First-principles data

At the r2SCAN meta-GGA level, RhScSi [P$\bar{6}$2m] shows a bulk modulus of 163 GPa.
At the HSE06 hybrid DFT level, GaRbTe [Cmcm] shows a calculated band gap of 0.00 eV.